DFT results

At the ωB97X-D3(BJ) level, gaseous Li(Me-amd)⁺ (doublet, cation of: (N,N'-dimethylacetamidinato)lithium) shows a Hirshfeld charge on the Li atom of 0.61 e, a Hirshfeld charge on the N,N'-dimethylacetamidinato ligand of 0.38 e, a Hirshfeld spin population on the Li atom of 0.01 and a Hirshfeld spin population on the N,N'-dimethylacetamidinato ligand of 0.99.
At the ωB97X-D3(BJ) level, gaseous Li(OH)⁺ (doublet, cation of: hydroxolithium) shows a Hirshfeld charge on the Li atom of 0.81 e, a Hirshfeld charge on the hydroxo ligand of 0.18 e, a Hirshfeld spin population on the Li atom of 0.02 and a Hirshfeld spin population on the hydroxo ligand of 0.98.